crystal  space group  system  theory  remark  result
zinc telluride  #216  antimony replacing tellurium at the intrinsic stacking fault on the (111) plane, defect charge of -1  r2SCAN  not checked against measurements  dopant segregation energy at the site closest to the fault plane, taken from the side of the polar fault with the lower dopant energy, negative values meaning segregation is favored 0.026 eV; dopant segregation energy at the most favorable site near the fault, taken from the side of the polar fault with the lower dopant energy, negative values meaning segregation is favored 0.011 eV
V_O in amorphous Ga-Zn-O (Ga:Zn = 1:5 at. ratio)  -  averaged over sites  DD-PBE0  a learned potential made the glass; not checked against measurements; in r2SCAN it would probably ionise first at most sites; a larger cell would probably lower r2SCAN's barrier at most sites  lowest single-step vacancy migration energy, charge state 0 1.77 eV
non-crystalline SiO2 with 4.1 surface OH groups per square nanometer  -  bis(tert-butylimido)bis(dimethylamido)molybdenum adsorbed on a full inhibitor layer of bis(dimethylamino)dimethylsilane (bound by SiMe2(NMe2)2 + H* → SiC4H12N* + C2H7N; 2.1 per nm²), less one molecule per cell,, supercell area 1.45 nm², p_gas = 10 Pa  transition-state theory on optB88-vdW//r2SCAN+rVV10  not checked against measurements; one patch of a glass that a learned potential made; the reference layer relaxed to a lower form; the slab has a lower form; with estimated vibrations  log10 of the equilibrium fractional coverage by the intact molecule at 250 °C, ignoring reactions -4.5
splitting of chemisorbed CH3OH into adsorbed CH3O and a hydrogen adatom on Al-terminated Al3Ta(110)  -  -  rev-vdW-DF2  -  O-H separation at the saddle point for the dissociating bond 1.32 angstrom; ν‡ (magnitude of the imaginary frequency, fixed slab) 1272 1/cm; net atomic Bader charges summed over the adsorbate in the transition state -0.77 e; ZPE correction to the forward barrier -0.20 eV
gaseous AsH(tBu)  -  name: (tert-butyl)hydridoarsenic  CCSD(T)//ωB97X-D3(BJ)  not checked against measurements  vertical ionization energy 8.30 eV; adiabatic ionization potential with rearrangement of the cation 7.76 eV; vertical electron affinity 1.05 eV; adiabatic electron affinity 1.15 eV; anion VDE 1.14 eV
H at the (3 -4 0)/(2 -11 10) Σ75 asymmetric GB (52.2°) of fcc Cu  -  lowest arrangement found, 2.09 solute atoms per nm²  r2SCAN  not checked against measurements; the solute changed the boundary's structure; may depend on the cell's size  E_seg relative to the most stable site in bulk Cu, averaged per solute atom (negative if bound) -0.37 eV
a-InGaZnO4 model prepared by cooling at 3 K/ps  -  O atom (of a hydroxyl; neighbours In at 2.22 Å (which has 6 O), In at 2.25 Å (6 O), Zn at 2.32 Å (5 O); H at 0.976 Å; 0.98 Å from the defect) at interstitial H (charge +1; as a hydroxyl; nearest metals Zn at 2.3 Å, In at 2.7 Å, In at 2.7 Å, In at 2.8 Å and Zn at 3.0 Å)  r2SCAN  such values missed their lab check; a learned potential made the glass  ¹⁷O QCC (C_Q) -5.57 MHz; electric field gradient asymmetry parameter 0.25
Pca2₁ ZrO2 with Sc on 12.5% and Nb on 12.5% of the cation sites  -  zero stress, single Zr24Sc4Nb4O64 SQS, homogeneous polarization switching via Pbcm, O ions crossing the cation planes  r2SCAN+rVV10  this method missed its lab check; real films switch at far lower fields  intrinsic coercive field from max. dE/dP along the path, forward switching 14.2 MV/cm; intrinsic switching field from the maximum slope of the energy path, backward 13.6 MV/cm